Calculated properties

| compound | functional | result | lab value |
|---|---|---|---|
| trigonal Pd3P2S8 (0001)/hexagonal WSe2 (0001) heterojunction | r²SCAN+rVV10 with HSE06 band edges | valence band offset of Pd3P2S8 with respect to WSe2 -1.89 eV; conduction band offset of Pd3P2S8 with respect to WSe2 -0.779 eV | - |
| cubic CdTe (110)/cubic NaF (100) heterojunction, lattice match 2 | r²SCAN+rVV10 with HSE06 band edges | valence band offset of CdTe with respect to NaF 4.24 eV; conduction band offset of CdTe with respect to NaF -3.30 eV | - |
| orthorhombic GeS (100)/orthorhombic AlTaO4 (001) heterojunction | r²SCAN+rVV10 with HSE06 band edges | valence band offset of GeS with respect to AlTaO4 3.83 eV; conduction band offset of GeS with respect to AlTaO4 0.537 eV | - |
| hexagonal CdS (11-20)/cubic CdTe (110) heterojunction | r²SCAN+rVV10 with HSE06 band edges | valence band offset of CdS with respect to CdTe -1.01 eV; conduction band offset of CdS with respect to CdTe -0.112 eV | the interface of CdTe with CdS: valence band offset = 0.94 eV (in size), conduction band offset = 0.03 eV (CdTe's edge is the higher, approximate, actual solar-cell interface) |
| P42/mmc PtS(112) on Fd-3m Si(100), fit 3 | r²SCAN+rVV10 with HSE06 band edges | valence band offset of PtS with respect to Si -0.0680 eV; conduction band offset of PtS with respect to Si 0.383 eV | - |
| Pnnm FeAs2(010) on P21/m ZrSe3(001) | r²SCAN+rVV10 with HSE06 band edges | valence band offset of FeAs2 with respect to ZrSe3 -0.0798 eV; conduction band offset of FeAs2 with respect to ZrSe3 0.297 eV | - |
| cubic Cu3TaTe4 (110)/hexagonal MoSe2 (0001) heterojunction | r²SCAN+rVV10 with HSE06 band edges | valence band offset of Cu3TaTe4 with respect to MoSe2 0.790 eV; conduction band offset of Cu3TaTe4 with respect to MoSe2 1.02 eV | - |
| orthorhombic FeSi2 (110)/rhombohedral GeSb2Te4 (0001) heterojunction | r²SCAN+rVV10 with HSE06 band edges | valence band offset of FeSi2 with respect to GeSb2Te4 -0.254 eV; conduction band offset of FeSi2 with respect to GeSb2Te4 1.14 eV | - |